With r2SCAN, we obtain for interstitial Al in intermetallic Pt₇Au (Fm3̄m) (remark: sensitive to the k-mesh) a binding energy of one added Al atom of -0.29 eV and a voltage for one added Al atom of -0.10 V. Calculations on interstitial Al in barium nickel uranium oxide (Ba₂NiUO₆) (Fm3̄m) with r2SCAN+U (remark: with the framework broken) yield a binding energy of one added Al atom of 1.34 eV. Calculations on interstitial Al in Pd5Si (C2/m) with PBEsol (remark: with one Pd atom pushed out of its site) yield a binding energy of one added Al atom of 0.55 eV, a voltage for one added Al atom of 0.18 V and a volume that one added Al atom takes up of 21.0 Å³. Calculations on interstitial Al in yttrium zirconium nitride (Y₅ZrN₆) (C2/m) with r2SCAN yield a binding energy of one added Al atom of -5.56 eV, a voltage for one added Al atom of -1.85 V, a volume that one added Al atom takes up of 15.6 Å³ and a change of the cell's net moment with one Al atom added of 0.00 μB. With r2SCAN, we obtain for interstitial Al in yttrium ruthenate pyrochlore (remark: with the framework broken) a binding energy of one added Al atom of 1.63 eV. With r2SCAN, we obtain for interstitial Al in monoclinic Pt₃Si (remark: with the framework broken) a binding energy of one added Al atom of -0.60 eV. With r2SCAN, we obtain for interstitial Al in hafnium titanium nitride (Hf₂TiN) (Immm) a binding energy of one added Al atom of -3.41 eV, a voltage for one added Al atom of -1.14 V, a volume that one added Al atom takes up of 18.8 Å³ and a change of the cell's net moment with one Al atom added of 0.00 μB. With r2SCAN, we obtain for interstitial Al in yttrium carbide (Y₄C₇) (P2₁/c) a binding energy of one added Al atom of -2.58 eV, a voltage for one added Al atom of -0.86 V, a volume that one added Al atom takes up of 11.3 Å³ and a change of the cell's net moment with one Al atom added of 0.00 μB. With r2SCAN, we obtain for interstitial Al in hafnium arsenide (Hf₇As₄) (C2/m) a binding energy of one added Al atom of -1.39 eV, a voltage for one added Al atom of -0.46 V, a volume that one added Al atom takes up of 13.1 Å³ and a change of the cell's net moment with one Al atom added of -1.76 μB. Calculations on interstitial Al in γ-dicalcium silicate with r2SCAN (remark: may include the filling of a band) yield a binding energy of one added Al atom of -4.78 eV and a voltage for one added Al atom of -1.59 V. With r2SCAN, we obtain for interstitial Al in hafnium indium nitride (Hf₂InN) (P6₃/mmc) a binding energy of one added Al atom of -2.89 eV, a voltage for one added Al atom of -0.96 V, a volume that one added Al atom takes up of 13.6 Å³ and a change of the cell's net moment with one Al atom added of 0.00 μB. With SCAN, we obtain for interstitial Al in alpha-silicon nitride a binding energy of one added Al atom of -6.01 eV, a voltage for one added Al atom of -2.00 V, a volume that one added Al atom takes up of 7.7 Å³ and a change of the cell's net moment with one Al atom added of 1 μB. With r2SCAN, we obtain for interstitial Al in Ti3P-type Ta₃Ge a binding energy of one added Al atom of -3.35 eV, a voltage for one added Al atom of -1.12 V, a volume that one added Al atom takes up of 18.0 Å³ and a change of the cell's net moment with one Al atom added of 0.00 μB. With r2SCAN, we obtain for interstitial Al in platinum arsenide (PtAs) (P3̄m1) a binding energy of one added Al atom of 0.49 eV, a voltage for one added Al atom of 0.16 V, a volume that one added Al atom takes up of 5.6 Å³ and a change of the cell's net moment with one Al atom added of 0.00 μB. Calculations on interstitial Al in palladium boride (Pd₅B) (P2₁/c) with r2SCAN yield a binding energy of one added Al atom of 0.17 eV, a voltage for one added Al atom of 0.06 V, a volume that one added Al atom takes up of 19.2 Å³ and a change of the cell's net moment with one Al atom added of 0.00 μB. With r2SCAN, we obtain for interstitial Al in Ni2Pt3 (P-1) (remark: with one Ni atom pushed out of its site, with the framework broken) a binding energy of one added Al atom of -0.38 eV.